When Ti(SeO3)2 [P21/c] (at 300 K) is calculated with r²SCAN, the single-grain lattice thermal conductivity κ_l (a axis, 100 nm grain) is 1.7 W/(m·K), the intragrain lattice thermal conductivity along b for a grain size of 100 nm is 1.4 W/(m·K) and the phonon thermal conductivity in the c direction inside one 100 nm grain is 1.1 W/(m·K).

We ran r²SCAN+U on Sr3Cr2Ge3O12 [Ia-3d] and found that its energy above the convex hull is 0.0 meV/atom and its density ρ is 5.19 g/cm3.

When zircon-type lanthanum orthovanadate is calculated with r²SCAN, the temperature coefficient of the conduction band edge at 300 K (fixed lattice) is -0.17 meV/K, the ZPR_c at fixed lattice constants is -193 meV and the phonon-induced CBM shift at T = 300 K in a fixed cell is -218 meV.

We ran r²SCAN on SrTiIrO6 [P312] (at 300 kelvin) and found that its median phonon mean free path for heat conduction is 18 nm, its median v_g (heat carriers) is 2.4 km/s and its thermal-conductivity-weighted median phonon lifetime is 7.3 ps.

We ran HSE06+SOC on holes in Nb2FePdSn2 [I-42d] and found that its Seebeck coefficient at 600 K and a carrier concentration of 1e+18 cm⁻³ is 701 μV K⁻¹, its Seebeck coefficient at 600 K and a carrier concentration of 1e+19 cm⁻³ is 521 μV K⁻¹, its Seebeck coefficient at 600 K and a carrier concentration of 1e+20 cm⁻³ is 324 μV K⁻¹ and its Seebeck coefficient at 600 K and a carrier concentration of 1e+21 cm⁻³ is 139 μV K⁻¹.

When La3SbO3 [C2/m] (at 300 kelvin) is calculated with r²SCAN, the median phonon mean free path for heat conduction is 26 nm, the median v_g (heat carriers) is 2.2 km/s and the thermal-conductivity-weighted median phonon lifetime is 11 ps.

We ran r²SCAN+SOC on Nowotny–Juza lithium zinc nitride (remark: The undoped crystal's own electrons and holes change the coefficient by 10 μV/K or more up to 10¹⁸ per cm³ at 900 K, and the second set's often at heavier doping and lower temperature too. Those values hang on the gap, and on giving electrons and holes the same relaxation time. r2SCAN usually makes a gap too narrow. HSE06 gives these bands a gap of 1.90 eV) and found that its thermoelectric power of the undoped crystal at 600 K is -569 μV K⁻¹ and its thermoelectric power of the undoped crystal at 900 K is -349 μV K⁻¹.

We ran r²SCAN on BaSr11Al4O16F4 [P422] and found that its highest longitudinal piezoelectric constant e is 0.00 C m⁻², its maximum longitudinal piezoelectric coefficient d_33* is 0.0 pC/N, its maximum shear piezoelectric coefficient d is 0.5 pC/N, its absolute value of the hydrostatic piezoelectric charge coefficient is 0.0 pC/N, its highest longitudinal piezoelectric coefficient g is 0.0 mV m/N and its (k_t²)_max is 0.0 %.